a Si dangling bond with three Si back-bonds near the SiO2/Si0.75Ge0.25(001) interface, the Si0.75Ge0.25 strained to Si (0.8 Å into the Si0.75Ge0.25 from interface 2, total charge 0, reaction: Si• + H2O → Si-OH + H) was studied in DFT-HSE06 (remark: one path at one site in one model; the bonds that change differ from those named; the released atom ends up bonded, not free; the reactants have a lower arrangement; not checked against measurements), where its EIS − E(DB⁰) − E(H2O, gas) equals 0.07 eV.

Within HISS, a Si dangling bond (backed by two Si and one O) near the interface of SiO2 on Si(001) (model 3) (0.7 Å into the Si from interface 2, total charge 0, reaction: Si• + H2O → Si-OH + H) (remark: one path at one site in one model; the released atom ends up bonded, not free; an end point may not be fully relaxed; not checked against measurements) is found to have an EIS − E(DB⁰) − E(H2O, gas) of 1.08 eV.